formula & space group & system & functional & result \\
\hline
NaMgAs & P4/nmm & -0.5% uniaxial strain along [100] & PET-OMat-S+D3(BJ) (machine-learned potential) & energy relative to the unstrained structure 0.131 meV per atom; uniaxial stress σ (positive in tension) -0.379 GPa \\
In$_2$GaAlN$_4$ & Pc & -0.8% biaxial strain in the (001) plane & GFN1-xTB (tight binding) & energy relative to the unstrained structure 0.992 meV per atom; average in-plane stress (σ$_{xx}$ + σ$_{yy}$)/2 (tensile > 0) -1.389 GPa \\